Computed values

| Formula | System | Method | Remark | Result |
|---|---|---|---|---|
| 4H-carborundum | interstitial Fe (Fe_i), N↑ − N↓ equivalent to 2 μB at q = 0 and 1 μB at q = -1 | HISS | such values missed their lab check | Franck–Condon relaxation energy in charge state 0 after a vertical transition from charge state -1 0.46 eV; Huang–Rhys factor in charge state 0, starting from the geometry of charge state -1 10; effective phonon energy at charge 0, 0/-1 configuration coordinate 39 meV; Franck–Condon relaxation energy in charge state -1 after a vertical transition from charge state 0 0.50 eV; Huang–Rhys factor in charge state -1, starting from the geometry of charge state 0 11; effective phonon energy at charge -1, 0/-1 configuration coordinate 40 meV |
| Bi on In's site in free-standing monolayer InSe | - | dielectric-dependent range-separated hybrid r2SCAN | - | ground-state charge for electron chemical potential at midgap 0.00 e; most positive stable charge state 2 e; minimum stable charge state -1 e |
| NH3 on the Si-terminated (111) surface of C54-phase TiSi2 | - | r2SCAN+rVV10//rev-vdW-DF2 | the same calculation in rev-vdW-DF2 missed its lab check on binding energies | adsorption Gibbs free energy ΔG_ads(T, p) at T = 200 °C and p = 10 Pa, harmonic approximation 0.42 eV; adsorption Gibbs free energy ΔG_ads(T, p) at T = 300 °C and p = 10 Pa, harmonic approximation 0.65 eV; adsorption Gibbs free energy ΔG_ads(T, p) at T = 400 °C and p = 10 Pa, harmonic approximation 0.87 eV |
| InGaZnO4 in a low-density amorphous state at 4.75 g/cm³ | O atom (neighbours Ga at 1.86 Å (which has 4 O), Ga at 1.88 Å (4 O), In at 2.16 Å (5 O)), non-defective cell, melt-quench realization 2, spectrum broadened by 1 eV, photon energies calibrated using the experimental ZnO peak | r2SCAN with a full core hole | such values missed their lab check; a learned potential made the glass | oxygen K-edge photoabsorption onset (defined by σ reaching 0.25 Mb) 532.65 eV; centre of gravity of the oxygen K-edge X-ray absorption spectrum over 528–548 eV 538.45 eV; energy position of peak 1 of 2 in the O K-edge X-ray absorption near-edge structure 535.0 eV; E_peak (O K-edge XAS, 2nd of 2 peaks) 538.8 eV |
| Se-substitutional Ga in freestanding ML 2H-WSe2 | - | HSE06 | the spin is unsure; such sites, shapes and spins missed their lab check | M_tot (spin only, q = 0) 1 μB |
| O_i in a-In-Ga-Zn-O (In:Ga:Zn = 1:4:1) | site forming a peroxide in charge state 0, one O bonded to two Ga (1.92 and 1.95 Å), the other to Zn (2.07 Å) and In (2.25 Å) | HSE06 | a learned potential made the glass; not checked against measurements, and a related check on crystals missed; one site in one model | (2−/0) charge transition level above the VBM 1.83 eV |
| ferroelectric orthorhombic hafnium dioxide | diffusion of interstitial P, path: the lowest for long-range travel along one line, charge -1 | PBEsol | a rival form or path lies close; not checked against measurements | pressure derivative of the migration barrier, dE_m/dP -2.0 Å³; dE_m/dε for in-plane biaxial strain, (001) plane (ε > 0 in tension) 127 meV/%; strain derivative of the migration barrier for uniaxial stress along [100] (tensile strain positive) 45 meV/% |
| isolated slab with 3 metal-atom layers built from bulk P21/c Hf0.5Zr0.5O2 in the (-111) orientation | layer-by-layer Hf/Zr alternation, 4 O per surface exchanged for F (2 F per O) in a 44 Å² cell | one-shot HSE06 on r2SCAN+rVV10 orbitals and geometries | not checked against measurements; the k-mesh can miss a band edge | average ionization potential of the two surfaces 10.74 eV; depth of the conduction band minimum below the vacuum level, averaged over both faces 4.59 eV; theoretical band gap (counting any surface states) 6.2 eV |